When Ba2LaPd9 in R-3m is calculated with r2SCAN, the V/N is 19.9 Å³/atom.
We ran r2SCAN on Ta2PtGa3 in P63/mmc, hexagonal and found that its V/N is 15.3 Å³/atom.